r2SCAN on HSE06 geometries gives a complex of an O substitutional on N and a Fe substitutional on Ga (ON–FeGa) in wurtzite GaN (charge 0, spin 2, about Cs symmetry, nucleus: Ga with 4 N at 1.92 to 1.96 Å, 3.12 Å from the atom with the most spin, mean of 2 alike) a C_Q(⁶⁹Ga) of -5.02 MHz and a local spin population from Voronoi analysis of 0.008 electrons.
rev-vdW-DF2 predicts that an ordered monolayer of the phosphonic acid C18H39O3P (R-PO(OH)2 → RPO3H* + ½ H2, R = octadecyl) on bare (111)-oriented palladium surface (5.09 molecules/nm², 1 per cell) (remark: not checked against measurements; r2SCAN+rVV10's magnetism here may be an artefact) has a reaction energy per molecule relative to the uncoated surface and gas-phase molecules (negative = favorable) of -2.20 eV, a monolayer formation energy per unit area from the uncoated surface and the gas (negative if favourable) of -11.2 eV/nm² and a φ (uncoated substrate) of 5.60 eV.
r2SCAN+rVV10 + transition-state theory with a kT/h prefactor gives a near-interface Si dangling bond backbonded to 2 Si + 1 O, SiO2 on Si(001), model 3 (0.7 Å into the Si from interface 2, total charge 0, reaction: Si-H + HF → Si-F + H2) (remark: one path at one site in one model; an end point may not be fully relaxed; the path dips below its end; the products have a lower arrangement; not checked against measurements) a decadic logarithm of the ZPVE-corrected rate constant of the reverse reaction in s⁻¹ at 125 °C of -4.9 and a decadic logarithm of the ZPVE-corrected rate constant of the reverse reaction in s⁻¹ at 400 °C of 2.6.
r2SCAN+rVV10 predicts that the band of the antisymmetric C-H stretch of CH3 bonded to three Mo (the higher in wavenumber of 2 such; one mode per cell) at the reacting site after the step AlMe3 → AlMe2* + Me* on bare Mo(110) (1.1 nm² cell) (remark: such values missed their lab check in r2SCAN+rVV10; the product may have lower forms) has a band position (harmonic approximation) of 2861 cm^-1, an anharmonic wavenumber ν̃_anh (Morse approximation) of 2716 cm^-1 and a harmonic band position after H → D exchange of 2108 cm^-1.
r²SCAN predicts that Mn-doped 3C-SiC (F-43m) with 3.12% of the Si sites substituted (1.5×10²¹ cm⁻³) (periodic dopants in charge state q = 0, undoped lattice parameters from r2SCAN, w/o SOC) (remark: not checked against measurements; one dopant per cell can't show mixed charge states) has a free carriers per dopant in the host bands of 0.00.
ωB97M-V/SMD//B3LYP-D4 gives the splitting of the Ge-Ge bond by HF under aqueous conditions in the Ge(OH)F2-GeH3 cluster representing germanium (microsolvated by 3 extra waters, 1 mol/L etchant, associative route) (remark: this method missed its lab check) a Gibbs free energy of the reactant complex relative to the separated reactants at 25 °C of 23.9 kJ/mol, a ΔG at 25 °C from the separated reactants to the first transition state (Ge–F bond formation with hydrogen transfer) of 27.2 kJ/mol, a Gibbs free energy change for forming the intermediate adduct from the separated reactants at 25 °C of 26.1 kJ/mol, a relative Gibbs free energy of transition state 2 at 25 °C (Ge–Ge bond cleavage and H transfer, separated reactants taken as zero) of 199.2 kJ/mol and a relative free energy of the product complex (PC) at 25 °C, with the sum of the isolated reactants set to zero of 26.3 kJ/mol.
HSE06 on r2SCAN+rVV10 geometries predicts that the rutile polymorph of TiO2 ((101) epi layer, fully strained to SnO2, sp. gr. P1) (remark: not checked against measurements) has a computed E_g of 3.59 eV.
r²SCAN gives Sc on Ge's site in alpha-quartz GeO2 [P3121] (remark: the spin is unsure) a number of unpaired spins in charge state +3 of 2, a number of unpaired spins in charge state 0 of 1, a number of unpaired spins in charge state -1 of 0.0 and an on-site magnetic moment of Sc in the +3 charge state, integrated over the PAW sphere of 0.02 μB.
r2SCAN+rVV10 predicts that the reaction Si-O + HBr → Si-Br + H-O of one molecule with one Si-O bond in SiO2 (amorphous, ordinary density, from bond switching) (for one 1.62 Å Si–O bond chosen for its low-energy transition state, attacked Si coordinated by 4 O, leaving O by 2 Si, Si–O–Si angle 122°) (remark: the glass is a bond-switching model) has a computed HOMO–LUMO gap at Γ of the initial molecule-free cell of 6.28 eV and a computed band gap E_g of the simulation cell (Γ point, pre-reactive complex) of 5.30 eV.
PBEsol ΔSCF on r2SCAN+rVV10 geometries predicts that a C atom (in a molecule with no bond to the surface; bonded to 2 H, C and Ga; one of 3 alike) of intact adsorbed GaEt3 on bare CoSi2(111), ending in a Si-Co-Si trilayer (coverage 0.91 per nm²) (remark: not checked against measurements; at best metastable, as a reacted form is lower; a charge-transfer final state, so the main line may lie higher) has a core-level C 1s binding-energy shift (relative to C bonded to 2 H, C and Ga in gaseous GaEt3, after adding the adsorbate-free surface's work function) of -1.96 eV.
HSE06 on r2SCAN geometries predicts that an O atom (bonded to 2 In and 2 Ga; 3.41 Å from the defect) at an O vacancy (charge +2; the missing O was bonded to 1 In and 2 Ga; nearest metals Ga at 2.1 Å, Ga at 2.4 Å, Ga at 2.8 Å, In at 3.2 Å and Ga at 3.4 Å) in amorphous In-Ga mixed oxide with a molar In-to-Ga ratio of 1:2 (remark: such values missed their lab check; a learned potential made the glass; includes a lasting rearrangement of the glass) has a C_Q(¹⁷O) of -3.31 MHz.
optB88-vdW//rev-vdW-DF2 predicts that the reaction SiH3CH3* → CH3* + SiH3* on Si-terminated NbSi2(10-12) precovered with 13.7 Si per nm² (1.53 nm² cell) (remark: the same calculation in rev-vdW-DF2 missed its lab check on clean surfaces' barriers; the surface itself rearranges; the layer rearranges into a higher form than its reference, and a lower one may exist; the layer has a lower arrangement that the search missed) has a reverse E_a relative to isolated adsorbed products of 2.69 eV.
DD-PBE0 on HSE06 geometries predicts that C on O's site next to a vacancy of O in HfO2 [Pca21] (charge +3, spin 1/2, on the O site with 3 Hf at a mean 2.10 Å and the O site with 4 Hf at a mean 2.18 Å, about C1 symmetry, nucleus: Hf with 7 O at 2.03 to 2.26 Å, 4.72 Å from the atom with the most spin) (remark: the electron may be partly the host's own; the isotropic part lacks core polarization) has an isotropic component of the ¹⁷⁷Hf hyperfine tensor of 13.9 MHz and a ¹⁷⁷Hf dipolar HFC A_dip (A∥ = A_iso + 2A_dip) of 0.78 MHz.
HISS predicts that a complex of a vacancy on the O sublattice and a Ti substitutional on In (VO–TiIn) in bixbyite In2O3 [Ia-3, #206] (In site, CN = 6 (O), d_avg = 2.19 Å, M = 1 μB (q = +2), 0 μB (q = +1), metastable at q = +1) (remark: a lower state was found; one charge is never the lowest (negative U); the pair isn't bound at some charges; such values missed their lab check) has a reorganisation energy λ for q = +2, starting at the q = +1 equilibrium geometry of 0.84 eV, a Huang–Rhys factor in charge state +2, starting from the geometry of charge state +1 of 40, a ħΩ (charge +2, +2/+1 configuration coordinate) of 17 meV and a ħΩ (charge +1, +2/+1 configuration coordinate) of 17 meV.
r2SCAN on r2SCAN+rVV10 geometries gives an O atom (bonded to H and O, and to Zr of the surface; donating an H bond to O) of intact adsorbed H2O2 on clean (-111) face of ZrO2 in the monoclinic phase (coverage 0.75 × 10¹⁴ cm⁻²) (remark: at best metastable, as a reacted form is lower) a ground-state q_Bader(O) of -0.75 e.
r²SCAN gives an O atom (bonded to 1 Ga and 2 Zn; 2.84 Å from the defect) at interstitial H (charge +1; as a hydroxyl; nearest metals Ga at 2.5 Å, Zn at 2.5 Å, Zn at 2.6 Å, In at 2.8 Å and Ga at 3.0 Å) in amorphous indium gallium zinc oxide with an atomic ratio of In:Ga:Zn = 1:2:1 (remark: not checked against measurements; a learned potential made the glass; without the cell's charged background, about 0.2 eV higher per unit of positive charge; with the core hole its sign may differ) an initial-state O 1s core-level binding energy shift relative to the O average in the defect-free film of -0.32 eV and a ΔE_B(O 1s, initial state) with respect to the same site in the defect-free cell of 0.05 eV.
r2SCAN molecular dynamics gives the recoil ejection of GeF from the surface of initially bare Ge(100), with buckled dimers (p(2×2)), then modified (added HF: 3.1 per nm²) (kick along the outward normal to the group GeF as a whole, which has 3 Ge-Ge bonds to the surface and whose Ge lies 1.66 Å below the highest atom, 1.28 nm² cell at 0 K, one trajectory after a recoil of 6.811 eV) a greatest atomic displacement in the substrate at the instant the recoiling GeF escapes of 1.31 Å.
CCSD(T)//ωB97X-D3(BJ) gives gaseous RhH(chd) (name: (1,3-cyclohexadiene)hydridorhodium) (remark: not checked against measurements) a first vertical ionization energy of 7.55 eV, a first adiabatic ionization energy (cation relaxes to a rearranged structure) of 6.72 eV, a vertical electron affinity of 0.46 eV, an adiabatic electron affinity EA_ad of 0.79 eV and a VDE of the anion of 0.92 eV.
PBEsol gives a Fe substitutional on Si (FeSi) in zinc-blende Ge0.5Si0.5 (ordered structure, charge state -2, 4 unpaired electrons) (remark: its small supercell probably lowers the symmetry) a distance between Fe and its 4 nearest Ge neighbours of 2.33 Å.
rev-vdW-DF2 gives the reaction Al(C2H5)2* → Al(C2H5)* + C2H5* on Al/Cu-terminated η2-CuAl(001) (axes b < c < a) (remark: this method puts whole depositions too far uphill) a reaction energy for separately adsorbed reactants and products of -0.25 eV.
r2SCAN+rVV10 predicts that CF3 on 1 ML H-capped Si(111) (one H atop each top Si) (coverage 0.87 per nm², reacted: CHF3 (with H from the surface, unbound)) (remark: not checked against measurements; other products may be lower) has an adsorption energy with surface reaction, referenced to the gas-phase molecule (exothermic negative) of -1.30 eV.
r2SCAN on r2SCAN+rVV10 geometries gives a free-standing HfO2 slab (parent phase: monoclinic P21/c, orientation: (-111), cation layers: 6) (with 2 H2O taken up on each face, doped with 1 Si for Hf per 44 Å² cell, dopants in the middle layers) (remark: not checked against measurements; sensitive to the arrangement of H) a size of the change in the vacuum-level discontinuity caused by doping of 0.06 eV.
LAK on r2SCAN geometries predicts that an O atom (bonded to 1 In and 3 Zn at 1.88 to 2.22 Å) in amorphous In-Zn oxide (In:Zn = 1:5) (defect-free, quenched sample 6) (remark: such values missed their lab check; a learned potential made the glass; the sign means little, as η is near 1) has a C_Q(¹⁷O) of 1.21 MHz.
DD-PBE0 on HSE06 geometries predicts that a complex of a vacancy on the O sublattice and an In substitutional on Ga (VO–InGa) in β-Ga2O3 (charge +1, spin 1/2, on the Ga site with 4 O at a mean 1.84 Å and the O site with 3 Ga at a mean 1.91 Å, about Cs symmetry, nucleus: Ga with 5 O at 1.90 to 2.03 Å, 3.31 Å from the atom with the most spin, mean of 2 alike) (remark: this charge is never the stable one) has a C_Q(⁶⁹Ga) of 24.3 MHz and a local spin population from Voronoi analysis of 0.068 electrons.
ωB97X-D3(BJ) predicts that gaseous Mo(Si(OSiH3)3)(MeCp)(CH3)(CO)(NO) has a molecular dipole moment of 3.55 D.
r²SCAN predicts that an Ir substitutional on Al (IrAl) in wurtzite AlN (total magnetic moment 2 μB for q = -2 and 1 μB for q = -3, metastable configuration at q = -3) has a mass-weighted structural difference ΔQ = (Σ m_i ΔR_i²)^½ between charge states -2 and -3 of 3.63 amu^½ Å and a largest shift in atomic position between the relaxed -2 and -3 charge states of 0.23 Å.
HISS predicts that Cl on O's site in amorphous In-Ga-Zn oxide (In:Ga:Zn = 1:1:2) (remark: a learned potential made the glass; not checked against measurements; the sites that gave a value needn't be typical) has a site-to-site standard deviation of the oxygen vacancy filling energy (from ½Cl2, charge 0 → +1, E_F at the conduction band minimum) of 0.39 eV.
rev-vdW-DF2 gives the reaction Ir(Me-amd)(CO)2* → Ir(CO)2* + Me-amd* on Ir(111) precovered with 1.9 Me-amd per nm² (1.61 nm² cell, Me-amd: N,N'-dimethylacetamidinate) (remark: DFT didn't follow the whole path) a TS Ir···N distance (bond cleavage) of 2.26 Å, a transition-state imaginary-mode wavenumber with immobile slab atoms, sign dropped of 23 cm^-1, a q_Bader(ads) at the TS of -0.54 e and a zero-point vibrational energy correction to the forward reaction barrier of 0.00 eV.
LAK ΔSCF on r2SCAN geometries gives an In atom (with a share of the trapped electrons; neighbours O at 2.05, 2.18 and 2.21 Å; nearest metal In at 2.90 Å; 2.69 Å from the defect) at an O vacancy holding one H (charge -1; as H on metal; the missing O was bonded to 1 In and 2 Zn; nearest metals Zn at 1.9 Å, Zn at 2.0 Å, In at 2.4 Å, In at 2.7 Å and Zn at 2.8 Å) in amorphous In-Ga-Zn oxide (In:Ga:Zn = 5:1:6) (remark: not checked against measurements; a learned potential made the glass; metals trap two of the electrons, and in HSE06 such forms are almost never as stable as charge +1; without the cell's charged background, about 0.2 eV higher per unit of positive charge) an E_B(In 3d) − ⟨E_B(In 3d, defect-free film)⟩ of 0.19 eV.
LAK on r2SCAN geometries gives an O atom (bonded to 3 Ga; 3.16 Å from the defect) at an O vacancy with one H 3.2 Å away (charge -1; as H on metal; the missing O was bonded to 3 Ga; the metals nearest to the vacant site are Ga at 1.6 Å, In at 1.8 Å, Ga at 2.1 Å, Ga at 3.1 Å and Ga at 3.4 Å) in amorphous In-Ga mixed oxide with a molar In-to-Ga ratio of 1:5 (remark: such values missed their lab check; a learned potential made the glass; metals trap two of the electrons, and in HSE06 such forms are almost never as stable as charge +1) a C_Q(¹⁷O) of 4.82 MHz.
RPBE//rev-vdW-DF2 gives RuF5 on Al-terminated RuAl(100) with 14.9 H atoms per nm² preadsorbed (1.07 nm² surface supercell) (remark: the same calculation in rev-vdW-DF2 missed its lab check on clean surfaces; the layer rearranges into a higher form than its reference, and a lower one may exist) an adsorption energy, with more negative values meaning stronger binding of -7.74 eV.
PBEsol predicts that the band of the rock of CH3 bonded to N (mixed with the umbrella of CH3 bonded to Si; the highest in wavenumber of 4 such; one mode per cell) at the reacting site before the step O-H* + O-SiMe2(NMe2)* → (O)2SiMe2* + HNMe2 (earlier: SiMe2(NMe2)2 binds at O-H and loses NMe2 as HNMe2) on a-InGaZnO4 surface at a coverage of 6.9 OH/nm² (1.2 nm² supercell) (remark: such values missed their lab check in r2SCAN+rVV10; one small patch, and a learned potential made the glass) has a band position (harmonic approximation) of 1218 cm^-1.